DFT (PBE) predicts that NbOSe in Cmmm, No. 65 has a formation energy of -1.5 eV per atom.